First-principles data

SiO2 on Si0.5Ge0.5(001) strained to Si, Si dangling bond (backed by two Si and one Ge, a model of the Pb1 centre) near the interface, 1.0 Å into the Si0.5Ge0.5 from interface 1 | HSE06 hybrid DFT (remark: one site in one model; this method failed its lab check on Si and SiC) | defect transition level above the valence band of Si$_{0.5}$Ge$_{0.5}$ for charge 0 → -1, without lattice relaxation after the transition 0.88 eV | reorganisation energy released in charge state -1 after vertical charge transition from 0 0.37 eV | defect transition level above the valence band of Si$_{0.5}$Ge$_{0.5}$ for charge -1 → 0, without lattice relaxation after the transition 0.06 eV | reorganisation energy released in charge state 0 after vertical charge transition from -1 0.45 eV | offset ΔQ of the potential energy minima in the configuration coordinate diagram, 0/-1 3.3 amu^½ Å
a Ge vacancy near the interface of pseudomorphic Si0.5Ge0.5 on Si(001), 3.5 Å into the Si0.5Ge0.5 from interface 1, at a site bonded to 2 Ge + 2 Si | HSE06 hybrid DFT (remark: one site in one model; a nearby site is lower; a lower state of another sort isn't counted; this method missed its lab check) | defect transition level above the valence band of Si$_{0.5}$Ge$_{0.5}$ for charge 0 → -1, without lattice relaxation after the transition 0.47 eV | reorganisation energy released in charge state -1 after vertical charge transition from 0 0.15 eV | defect transition level above the valence band of Si$_{0.5}$Ge$_{0.5}$ for charge -1 → 0, without lattice relaxation after the transition 0.17 eV | reorganisation energy released in charge state 0 after vertical charge transition from -1 0.14 eV | offset ΔQ of the potential energy minima in the configuration coordinate diagram, 0/-1 3.1 amu^½ Å
Si dangling bond backed by two Si and one Ge near the interface of the HfO$_{2}$/SiO$_{2}$ stack on Si$_{0.5}$Ge$_{0.5}$(001) strained to Si, lower Si$_{0.5}$Ge$_{0.5}$ (001) face against SiO$_{2}$, interface 4, 0.6 Å into Si$_{0.5}$Ge$_{0.5}$ | HSE06 hybrid DFT (remark: one site in one model; this method failed its lab check on Si and SiC) | defect transition level above the valence band of Si$_{0.5}$Ge$_{0.5}$ for charge 0 → -1, without lattice relaxation after the transition 0.65 eV | reorganisation energy released in charge state -1 after vertical charge transition from 0 0.35 eV | defect transition level above the valence band of Si$_{0.5}$Ge$_{0.5}$ for charge -1 → 0, without lattice relaxation after the transition -0.14 eV | reorganisation energy released in charge state 0 after vertical charge transition from -1 0.43 eV | offset ΔQ of the potential energy minima in the configuration coordinate diagram, 0/-1 3.1 amu^½ Å